the reaction cyclo[C(CH3)(NCH3)N(CH3)SiH]* → cyclo[C(CH3)(NCH3)N(CH3)Si]* + H* on Ni(111) by optB88-vdW//rev-vdW-DF2 (remark: the same calculation in rev-vdW-DF2 missed its lab check; no saddle was found on the path) -> maximum energy along the proposed reaction path, relative to the adsorbed reactant 0.00 eV
reaction in which aqueous peracetic acid oxidizes the silicon–hydrogen bond of the SiH(GeH3)(OH)-H cluster model for SiGe, 3 further explicit waters, etchant at 1 mol/L, multistep oxidation by PBE0-D3(BJ)/SMD//B3LYP-D4 (remark: this method missed its lab check) -> ΔG(separated reactants → reactant complex) at 25 °C 14.3 kJ/mol, free energy of intermediate 1 (adduct) at 25 °C with respect to the separated reactants 61.2 kJ/mol, free energy of intermediate 2 (an adduct) with respect to the isolated reactants at 25 °C 35.3 kJ/mol, Gibbs energy of the third transition state relative to the separated reactants (H-O forms, Si-H breaks, O-O breaks and 3 H transfers, 25 °C) 88.7 kJ/mol, free energy of the product complex with respect to the isolated reactants at 25 °C -428.0 kJ/mol
adsorbate-free CoSi2(111) cut to expose an intact Si-Co-Si sandwich layer, C atom (in C4CoO4; bonded to O and Co; C-O 1.14 Å, C-Co 1.79 Å; one of 2 alike) of reacted Co2(CO)8 (split into 2 × C4CoO4 (on Co and Si)), coverage 0.91 per nm² by r2SCAN ΔSCF on r2SCAN+rVV10 geometries (remark: not checked against measurements; other products may be lower) -> core-level C 1s binding-energy shift (relative to C bonded to O and Co in gaseous Co2(CO)8, a mean over 6 such atoms, after adding the adsorbate-free surface's work function) -2.36 eV, initial-state part of the C 1s shift (relative to C bonded to O and Co in gaseous Co2(CO)8, a mean over 6 such atoms, after adding the adsorbate-free surface's work function) -0.26 eV, final-state (screening) part of the C 1s shift (relative to C bonded to O and Co in gaseous Co2(CO)8, a mean over 6 such atoms, after adding the adsorbate-free surface's work function) -2.10 eV
GaAs(110) with an overlayer of HfO2, As dangling bond (backed by three Ga) (charge -1; 0.7 Å into the GaAs from the interface; nearest its centre are As at 0.0 Å, Ga at 2.4 Å and Ga at 2.4 Å) in a stack by PBEsol on HSE06 geometries (remark: atoms' shifts narrowly missed their lab check; one small model of the interface) -> initial-state As 3d binding energy shift due to the defect, for a single atom 4.1 Å from the defect centre -0.23 eV, defect-induced initial-state As 3d binding-energy shift averaged over 2 atoms 4.2 Å from the defect center -0.21 eV, initial-state O 1s binding energy shift due to the defect, for a single atom 4.2 Å from the defect centre -0.19 eV
the reaction HCOOH* → CHOH* + O* on Ru(10-15) precovered with 2.2 tmm per nm², 1.35 nm² cell, tmm: trimethylenemethane by RPBE//rev-vdW-DF2 (remark: the layer has a lower arrangement that the search missed; counts from the reactant's rearranged layer; the search may have missed a lower arrangement of the layer) -> ΔΔE_TS (covered − clean, each vs. gas phase) -0.01 eV
HfSiO4 (I41/amd), Y on Hf's site next to a vacancy of O, charge -1, atom: Y with 7 O at 2.22 to 2.40 Å, part of the defect by HSE06 ΔSCF on r2SCAN geometries (remark: such values missed their lab check, which had only other elements) -> Y 3d binding energy minus that of yttrium substituting for hafnium in charge state -1 0.13 eV
clean InAs(110) surface, etch step CH3F(g) → CH3 (on 1 As) + F (on 1 In) (CH3F breaking its C-F bond), 1.57 nm² cell by r2SCAN+rVV10 (remark: its k-points omit Γ, so the gap may be too wide) -> vacuum-aligned HOMO level of the starting slab -5.40 eV, position of the slab's lowest empty level prior to reaction, with the vacuum level set to zero -3.72 eV
a-InGaZnO (In:Ga:Zn = 2:3:1), In atom (bonded to 5 O; to 6 O without the defect; 2.25 Å from the defect) at an O vacancy with one H 2.9 Å away (charge -1; as H on metal; the missing O was bonded to 1 In and 2 Ga; the metals nearest to the vacant site are Ga at 1.4 Å, Ga at 1.6 Å, In at 2.2 Å, Ga at 2.8 Å and Ga at 3.5 Å) by LAK on r2SCAN geometries (remark: such values missed their lab check, which had only other elements; a learned potential made the glass; metals trap two of the electrons, and in HSE06 such forms are almost never as stable as charge +1) -> quadrupole coupling constant C_Q of ¹¹⁵In 306 MHz